Computed values

crystal & case & method & remark & calculated band gap (counting any defect levels) [eV] \\
\hline
rock salt-type AlN:Ga,La (8.33% Ga, 8.33% La, relative to all cations) & stress-free, Al40Ga4La4N48 SQS supercell, one configuration & DFT (r2SCAN) & the same calculation in HSE06 missed its lab check & 3.21 \\
terbium-doped ZrO2, antipolar orthorhombic phase (Pbca), 6.25% of cation sites doped, 1.56% of oxygen sites vacant as compensation & stress-free, Zr30Tb2O63 SQS supercell, one configuration & HSE06 on r²SCAN+rVV10 geometries & not checked against measurements; 4f levels left out & 4.92 \\
terbium-doped HfO2, antipolar orthorhombic phase (Pbca), 18.8% of cation sites doped, 4.69% of oxygen sites vacant as compensation & stress-free, Hf26Tb6O61 SQS supercell, one configuration & HSE06 on r²SCAN+rVV10 geometries & not checked against measurements; a more distorted form of the stress-free antipolar phase is lower; 4f levels left out & 5.57 \\
planar-constrained hexagonal h-GaN with 16.7% of the cations replaced by Mg and 16.7% by Ti & Ga32Mg8Ti8N48 SQS supercell, one configuration, coherent with wurtzite (0001) at +2% biaxial strain & DFT (LDA) & the same calculation in HSE06 missed its lab check & 0.93 \\